Mo₂Te₃Se (space group No. 194) by r2SCAN+rVV10 → formation energy -0.41 eV/atom
HfRu₂Ge (space group No. 225) by HSE06 → formation energy -0.90 eV/atom
In₃₂GeBi₃₀Te (space group No. 215) by r2SCAN+rVV10 → formation energy -0.05 eV/atom
Ag₂RaGeS₄ (space group No. 23) by r²SCAN → formation energy -0.91 eV/atom
Ta₄Cu₃O₁₂ (space group No. 161) by r²SCAN → formation energy -2.37 eV/atom
Ni₁₃Ca₂Sr₂ (space group No. 166) by r²SCAN → formation energy -0.01 eV/atom
NiTi3S6 (space group R3m) by PBEsol → formation energy -1.24 eV/atom
RbTi3N4 (space group R-3m) by r²SCAN → formation energy -1.47 eV/atom
CsRh4Ge2As (space group P4/nmm) by PBEsol → formation energy -0.46 eV/atom
Al₂Mn₃Ge₃O₁₂ (space group No. 230) by r2SCAN+U → formation energy -2.36 eV/atom
Zr₉N₁₀ (space group No. 12), spin-paired calculation by r²SCAN → formation energy -1.78 eV/atom
Ga₂Ag₄Mg₅ (space group No. 55) by r²SCAN → formation energy -0.14 eV/atom
SeO2 (space group Pna21) by vdW-DF-cx → formation energy -0.69 eV/atom; vs experimental value: SeO2 (P42/mbc): formation enthalpy -56.33 kcal/mol (298 K)
IrZrP (space group No. 62) by r²SCAN → formation energy -1.26 eV/atom
Mo₂CS₂ (space group No. 63) by r²SCAN → formation energy -0.17 eV/atom
Al₄CuTi₅ (space group No. 83), spin-paired calculation by r²SCAN → formation energy -0.36 eV/atom